Computed values

CdCa2SO6 (space group R-3) by DFT (r2SCAN) (remark: without LO-TO splitting) => ω<sub>max</sub>(Γ) 764 1/cm
GaAl<sub>2</sub>B<sub>2</sub>P<sub>5</sub> (space group Imm2) by HSE12 => theoretical bandgap 1.46 eV
Ti<sub>3</sub>Mo<sub>4</sub> (space group R-3m) by DFT (r2SCAN) => density of states within about 0.2 eV of the Fermi energy 1.158 states/eV per atom
Na2YAsO4 (space group P2/m) by r²SCAN+D3(BJ) => theoretical bandgap 1.72 eV
Hf<sub>4</sub>InPtN<sub>2</sub> (space group P-6m2) by hybrid DFT (HSE06) => enthalpy of formation -1.20 eV/atom
MoTiSiGe<sub>3</sub> (space group C2), (010) in-plane biaxial strain of -1.5% by DFT (r2SCAN) => density of states within about 0.2 eV of the Fermi energy 0.325 states/eV per atom, mean biaxial stress (tension positive) -5.663 GPa
D022 VPd<sub>3</sub> (space group I4/mmm), (001) in-plane biaxial strain of -1% by MACE-MPA-0 (machine-learned potential) => lowest zone-centre optic mode frequency (negative when imaginary) 119.4 1/cm
TiBiS2 (space group P-6m2) by DFT-PBEsol => enthalpy of formation -1.02 eV/atom
HfTiN<sub>2</sub>S (space group I4mm) by DFT-PBEsol => lowest zone-centre optic mode frequency (negative when imaginary) 59.49 1/cm
SnGe<sub>4</sub>C (space group P3m1) by PET-MAD-S 1.6 (machine-learned potential) => C44 34.54 GPa, Poisson's ratio from the Hill-averaged bulk and shear moduli 0.289, empirical Vickers hardness estimate 5.091 GPa, polycrystalline longitudinal sound velocity 4.529 km s⁻¹, transverse elastic wave velocity in the polycrystal 2.465 km s⁻¹, θ<sub>D</sub> from the mean sound velocity 296.7 K
ZrTaRu<sub>2</sub> (space group P4/mmm) by PBEsol+DMFT => largest long-lived d-shell local moment in the paramagnetic state 0.114 Bohr magnetons, instantaneous d-shell moment (maximum over sites) 1.490 Bohr magnetons, m*/m<sub>band</sub> 1.116
BeZn<sub>3</sub>Te<sub>4</sub> (space group P-43m), (111) in-plane biaxial strain of +1.5% by PBEsol+D3(BJ) => atomic volume 25.9 Å³/atom
TaNiCo<sub>2</sub>Cu<sub>2</sub> (space group Imm2) by hybrid DFT (HSE06) (remark: doubtful: the cell isn't fully relaxed) => magnetic moment 0.56 μ_B/atom
ordered Al<sub>0.5</sub>In<sub>0.5</sub>N (space group P-4m2), [100] axis strained uniaxially by +3% by r²SCANh => theoretical direct gap E<sub>g</sub>,dir 2.074 eV; vs experiment: Al0.5In0.5N (alloy, wurtzite, P63mc): optical gap = 2.56 eV (film, sputtered on sapphire, degenerate n-type 10^20-10^21 cm-3, Burstein-Moss shifted)
MgCdInBi (space group Pmmm), -0.8% uniaxial strain along [001] by DFT (r2SCAN) => lattice parameter a 4.343 Å, b 4.457 Å, c 5.240 Å, density 7.538 g/cm³, mean nearest-neighbour distance 3.112 Å, shortest Cd–neighbor distance in the first coordination shell 3.112 Å
GaAl<sub>4</sub>N<sub>2</sub>P<sub>3</sub> (space group I-4m2), (001) in-plane biaxial strain of +1.6% by SG4 => lowest zone-centre optic mode frequency (negative when imaginary) 86.82 1/cm
NbNi<sub>5</sub> (space group F-43m), at a pressure of 2 GPa by r²SCAN+rVV10 => atomic volume 11.5 Å³/atom
Y<sub>2</sub>BiO<sub>2</sub> (space group I4/mmm), (100) in-plane biaxial strain of +2.4% by DFT-PBEsol => atomic volume 20.2 Å³/atom
HfTi<sub>2</sub>O<sub>6</sub> (space group P-31m) by MACE-MPA-0+D3(BJ) (machine-learned potential) => enthalpy of formation -3.38 eV/atom
Rb4AlGa3Si2Ge2 (space group Imm2) by DFT (r2SCAN) (remark: without LO-TO splitting) => ω<sub>max</sub>(Γ) 436 1/cm
Rb<sub>4</sub>H<sub>4</sub>TeS<sub>3</sub> (space group Cm) by BLYP+D3 => enthalpy of formation -0.89 eV/atom
Y<sub>3</sub>Ru<sub>2</sub>Cu (space group P4/mmm) by DFT (LDA) => density of states within about 0.2 eV of the Fermi energy 0.546 states/eV per atom
Rb<sub>2</sub>ZrBr<sub>6</sub> (space group I4/m) by DFT-PBEsol => lattice parameter a 7.460 Å, c 10.80 Å, density 4.098 g/cm³, mean nearest-neighbour distance 2.827 Å
NiAs-type TiSe (space group P63/mmc), +2% biaxial strain in the (11-20) plane, other dimensions held by r²SCAN+rVV10 (remark: doubtful) => average Fermi velocity 2.383 10⁵ m/s
NiCu2In4 (space group R-3m), +2% biaxial strain in the (0001) plane by DFT (r2SCAN) => density of states within about 0.2 eV of the Fermi energy 0.422 states/eV per atom, mean biaxial stress (tension positive) 1.925 GPa
In<sub>6</sub>N<sub>5</sub>As (space group P31m) by N12 => atomic volume 17.0 Å³/atom
CsKS (space group R-3m) by MACE-MPA-0 (machine-learned potential) => Voigt–Reuss–Hill shear modulus 8.45 GPa, Hill-averaged Young's modulus 21.38 GPa, C11 24.72 GPa, C12 9.62 GPa, C13 10.88 GPa, C33 24.33 GPa
GaBP<sub>2</sub> (space group R3m), (0001) in-plane biaxial strain of +1% by DFT (r2SCAN) => strain energy 2.436 meV/atom, mean biaxial stress (tension positive) 2.475 GPa
InGa<sub>3</sub>Sb<sub>2</sub>As<sub>2</sub> (space group P3m1) by PET-OMat-S (machine-learned potential) => bulk modulus B 48 GPa
BaPb<sub>3</sub>S<sub>4</sub> (space group Cmmm), [010] axis strained uniaxially by -1.6% by DFT (r2SCAN) => lowest zone-centre optic mode frequency (negative when imaginary) -69.48 1/cm
InAlGaAs<sub>2</sub>Sb (space group Cm) by DFT-PBEsol => atomic volume 26.6 Å³/atom
KSnFI<sub>2</sub> (space group P2<sub>1</sub>/m), (001) in-plane biaxial strain of -3% by HSE06+D3(BJ) => atomic volume 29.2 Å³/atom